W2Co3Al in Cmmm, (001)-plane biaxial strain: -3.6%; r2SCAN+SOC; density of states within about 0.2 eV of the Fermi energy: 0.895 states/eV per atom; energy relative to the unstrained structure: 47.01 meV/atom; half-trace of the in-plane stress tensor (compression negative): -15.22 GPa